Simulation summary

Formula, System, Method, Remark, C_Q (e²qQ/h) of ¹⁷O [MHz]
non-crystalline InGaZnO4 formed by cooling at 270 kelvin per picosecond, "O atom (bonded to 2 In and 2 Zn; 3.86 Å from the defect) at interstitial H (charge -1; as H on metal; nearest metals In at 1.8 Å, In at 2.8 Å, Zn at 3.1 Å, Ga at 3.1 Å and Zn at 3.3 Å)", HSE06 on r2SCAN geometries, such values missed their lab check; a learned potential made the glass; usually not the lowest form at this charge, 3.15